Simulation summary

Q: What does PBE+D3(BJ) give for a Zr(Ti)× center (site 2 of 2) in HfS8Ti2Zr (No. 156) (36-atom cell)?
A: The average outward breathing displacement of the defect's nearest neighbours is 0.094 angstrom and the maximum host-atom displacement Δr_max is 0.096 angstrom.

In experiments on the (10-10) surface of Os (P63/mmc), the work function is 5.34 eV (single crystal, (10-10) face).
Q: What does DFT (r2SCAN) give for the (10-10) face of hexagonal close-packed osmium (11.9 Å film)?
A: The work function is 5.13 eV.

Q: What does rVV10 give for a Hf(Mo) center in MoSTe3W (No. 156) (1 in 4)?
A: The calculated E_gap (HOMO-LUMO) is 0.000 eV.

Q: What does DFT (PBE) give for the (11-20) face of Al2CdHfO6 (No. 164) (3.4 Å film)?
A: The conduction band minimum below the vacuum level is 3.65 eV.

Q: What does r²SCAN+D3(BJ)-ATM give for a 2D slab of S4VW (No. 12) (1 layer)?
A: The E_form is -0.96 eV per atom.

Q: What does DFT (r2SCAN) give for SiTaTiZn (No. 69) (remark: doubtful: it includes the strain energy of another functional's geometry)?
A: The E_form is -0.29 eV per atom.

Task: estimate the DFT (PBEsol) result for a V(Na)× center in a sheet of NaO4TiW (28-atom cell).
Answer: vertical distance between the top and bottom atoms 8.148 angstrom, average outward breathing displacement of the defect's nearest neighbours 0.073 angstrom and maximum host-atom displacement Δr_max 0.090 angstrom

Q: What does SevenNet-0 (machine-learned potential) give for HfO4W (No. 4)?
A: The bulk modulus B is 161 GPa.

Task: estimate the DFT (PBE) result for the (11-20) face of Al3As2Sb (No. 156) (4.2 Å film).
Answer: surface formation energy 0.48 J/m²

Task: estimate the DFT (r2SCAN) result for a Ni(Fe) center in FeSb3 (iron triantimonide) (No. 204) (1 in 8) (remark: doubtful: it includes the strain energy of another functional's geometry).
Answer: substitution energy E_sub -1.25 eV

Task: estimate the DFT (PBE) result for the (111) face of Al3Rh (No. 221) (4.4 Å film) (remark: doubtful: it includes the strain energy of another functional's geometry).
Answer: surface formation energy 0.82 J/m²

Task: estimate the MACE-MPA-0+D3(BJ) (machine-learned potential) result for Hf2S8TiZr (No. 10).
Answer: E_form -1.59 eV per atom

Task: estimate the PBEsol+D3(BJ) result for the (110) face of InO6PSr2 (No. 225) (10.9 Å film) (remark: doubtful: it includes the strain energy of another functional's geometry).
Answer: surface formation energy 2.09 J/m²

Q: What does r²SCAN+SOC give for a Pd(Pt) center in Al2NiPt (No. 139) (1 in 8) (remark: doubtful: it includes the strain energy of another functional's geometry)?
A: The substitution energy E_sub is 0.40 eV.

Task: estimate the DFT (PBE) result for Al4AsP3 (No. 24).
Answer: direction-averaged hole mass m_h (harmonic mean) 0.320 m₀, Voigt–Reuss–Hill shear modulus 45.08 GPa, Hill-averaged Young's modulus 113.5 GPa and Γ-point frequency of the computational cell's topmost phonon branch 446.1 cm^-1

Task: estimate the DFT (PBEsol) result for a Ti(Nb)× center in NbTi (No. 65) (32-atom cell).
Answer: electronic DOS in a window of about ±0.4 eV centered on the Fermi energy 1.715 states/eV per atom

Q: What does PW91 give for the (100) face of TaW (No. 65) (6.4 Å film) (remark: doubtful: it includes the strain energy of another functional's geometry)?
A: The surface formation energy is 3.52 J/m².

Q: What does DFT (r2SCAN) give for the (010) face of AsGaIn2P2 (No. 44) (12.3 Å film)?
A: The valence band maximum below the vacuum level is 5.17 eV.

Q: What does DFT (LDA) give for a 2D slab of Sb2Te3 (antimony tritelluride) (No. 166) (1 layer)?
A: The conduction band minimum below the vacuum level is 4.45 eV.

Q: What does DFT (PBEsol) give for the (110) face of NiPdV (No. 44) (6.5 Å film)?
A: The calculated bandgap is 0.00 eV.

Q: What does DFT (PBEsol) give for the (010) surface of WMo (Imma) (8.9 Å film)?
A: The work function is 4.78 eV.

Task: estimate the PBE+D3(BJ) result for a thin film exposing the (110) face of SiO2 (silicon dioxide) (about 12 Å thick, with S for the outermost O).
Answer: calculated direct band gap 3.113 eV

Task: estimate the DFT (LDA) result for MoSi6W2 (No. 21).
Answer: unit-cell parameter a 4.552 angstrom, lattice constant b 7.891 angstrom and cell parameter along the c axis 6.558 angstrom

Q: What does PET-MAD-S 1.6 (machine-learned potential) give for an Al(Cd)× center in Al2Cd (No. 139) (27-atom cell, Cd-rich)?
A: The E_form is -0.27 eV.